Calculated properties

tetragonal KCoO2 (#129), +2% biaxial strain in the (001) plane; DFT (LDA) (remark: not the ground state); net spin moment: 1.00 μB per atom